Computed values

CsPbBr3 in Cmcm by GGA-PBEsol → mean electron mass 0.61 electron masses
Ga$_3$In$_2$PAs$_4$ in Imm2 by HLE16 → mean electron mass 0.04 electron masses
GaInSTe in R3m by optB88-vdW → mean electron mass 0.12 electron masses
gamma-InSe, two-dimensional structure, 1-layer by r2SCAN+D3(BJ) → mean electron mass 0.20 electron masses
Hf3TiS4Se4 in Pm, sheet, 1 layer by r2SCAN+D3(BJ) (remark: doubtful) → mean electron mass 0.51 electron masses
Sc$_3$AlTe$_6$ (scandium aluminum telluride) in R-3 by r²SCAN → mean electron mass 0.56 electron masses
BaSrLaTaO6 in Cm by LDA → mean electron mass 0.84 electron masses
InAlScYN$_4$ in Cm by GGA-PBEsol → mean electron mass 0.47 electron masses